First-principles data

formula	space group	functional	remark	bulk-to-shear modulus ratio	longitudinal sound velocity [km s⁻¹]	transverse speed of sound [km s⁻¹]	average sound velocity [km s⁻¹]	Debye characteristic temperature [K]	κ_L,min [W/(m K)]
Sn2CoY	No. 63	r2SCAN meta-GGA	metallic, and in good metals electrons carry most of the heat	1.98	4.33	2.38	2.65	287	0.67
ZnAu3Mg2	No. 123	r2SCAN meta-GGA	metallic, and in good metals electrons carry most of the heat	3.31	3.54	1.64	1.85	215	0.58
Cu2MgSr2	No. 127	r2SCAN meta-GGA	metallic, and in good metals electrons carry most of the heat	2.61	3.49	1.76	1.97	196	0.43
Al5Ir6Ti	No. 71	r2SCAN meta-GGA	metallic, and in good metals electrons carry most of the heat	2.02	5.53	3.02	3.37	419	1.1
Sr2Ba	No. 71	r2SCAN meta-GGA	metallic, and in good metals electrons carry most of the heat	1.90	2.47	1.37	1.53	116	0.19
CuTi6Sb2	No. 189	r2SCAN meta-GGA	metallic, and in good metals electrons carry most of the heat	1.85	5.80	3.25	3.62	414	1.0
CuRh4Zr5	No. 123	r2SCAN meta-GGA	metallic, and in good metals electrons carry most of the heat	4.62	4.90	2.01	2.27	260	0.73
Sn7Cu2Ca6	No. 12	r2SCAN meta-GGA	metallic, and in good metals electrons carry most of the heat	1.59	4.23	2.47	2.74	273	0.57
InPt2LaSi	No. 129	r2SCAN meta-GGA	metallic, and in good metals electrons carry most of the heat	3.68	4.00	1.78	2.01	220	0.57
silver(III) fluoride	No. 178	r2SCAN meta-GGA	-	2.58	3.41	1.72	1.93	238	0.65
RbVF4·2H2O	No. 15	r²SCAN+U	-	2.32	3.66	1.92	2.14	281	0.81
AlInCu2Te4	No. 121	r²SCAN+rVV10	-	2.32	3.92	2.05	2.30	224	0.48
Pt6AuAl	P4/mmm	r2SCAN meta-GGA	metallic, and in good metals electrons carry most of the heat	4.27	4.09	1.73	1.95	234	0.68
KSrScSi2O7	P21/c	r2SCAN meta-GGA	-	1.84	6.87	3.86	4.30	542	1.5
NiBaGe2	No. 166	r2SCAN meta-GGA	metallic, and in good metals electrons carry most of the heat	1.97	4.33	2.38	2.66	282	0.64
C7H13NO2S2	No. 4	r²SCAN+rVV10	-	1.66	4.04	2.33	2.59	374	1.1